DFT results

At the r²SCAN level, a neutral P vacancy in TaRbP₂O₈ (C2/m, #12) (supercell of 36 atoms) shows a mean outward relaxation of the nearest neighbours around the defect of -0.200 Å and a largest displacement magnitude among host-lattice atoms of 2.151 Å.
At the r²SCAN level, a neutral Pd vacancy (site 1 of 2) in Au₁₂Pd₃Mg (P4/mmm, #123) (supercell of 32 atoms) shows a mean outward relaxation of the nearest neighbours around the defect of -0.031 Å and a largest displacement magnitude among host-lattice atoms of 0.049 Å.
At the r²SCAN level, a neutral Ag vacancy in Ag₂Pd₄La (I4/mmm, #139) (supercell of 28 atoms) shows a mean outward relaxation of the nearest neighbours around the defect of -0.042 Å and a largest displacement magnitude among host-lattice atoms of 0.121 Å.
At the r²SCAN level, a neutral Sn vacancy (next to 3 Au and 1 Cu) in Sn₆InCuAu₄ (P1, #1) (supercell of 24 atoms) shows a mean outward relaxation of the nearest neighbours around the defect of -0.058 Å and a largest displacement magnitude among host-lattice atoms of 2.990 Å.
According to r²SCAN, neutral Mg on the Cu site in CuAuMg₄ (I422, #97) (supercell of 48 atoms) has a mean outward relaxation of the nearest neighbours around the defect of 0.108 Å and a largest displacement magnitude among host-lattice atoms of 0.139 Å.
According to r²SCAN, a neutral Ag vacancy in In₄AgMg₅ (P4/mmm, #123) (supercell of 40 atoms) has a mean outward relaxation of the nearest neighbours around the defect of -0.069 Å and a largest displacement magnitude among host-lattice atoms of 0.082 Å.
According to r²SCAN, neutral Y on the Rh site in PdRh₂Y₅ (Fmmm, #69) (supercell of 32 atoms) has a mean outward relaxation of the nearest neighbours around the defect of 0.184 Å and a largest displacement magnitude among host-lattice atoms of 0.254 Å.
According to r²SCAN, a neutral Ca vacancy in CaCu2P2 (I4/mmm) (25-atom cell) has a mean outward relaxation of the nearest neighbours around the defect of -0.030 Å and a largest displacement magnitude among host-lattice atoms of 0.064 Å.
According to r²SCAN, a neutral Se vacancy in SnZrS₃Se (Imm2, #44) (supercell of 24 atoms) has a mean outward relaxation of the nearest neighbours around the defect of 0.308 Å and a largest displacement magnitude among host-lattice atoms of 0.382 Å.
According to r²SCAN, neutral Zr on the Hf site in ZrHfY₂N₄ (P2/m, #10) (supercell of 32 atoms) has a mean outward relaxation of the nearest neighbours around the defect of 0.033 Å and a largest displacement magnitude among host-lattice atoms of 0.034 Å.
According to r²SCAN, a neutral Te vacancy (4-fold site) in CdLaCsTe₃ (Cmcm, #63) (supercell of 36 atoms) has a mean outward relaxation of the nearest neighbours around the defect of -0.275 Å and a largest displacement magnitude among host-lattice atoms of 0.849 Å.
At the HSE level, neutral In on the Ga site in Al₂Ga₃InN₆ (P31m, #157) (supercell of 36 atoms) shows a mean outward relaxation of the nearest neighbours around the defect of 0.147 Å and a largest displacement magnitude among host-lattice atoms of 0.151 Å.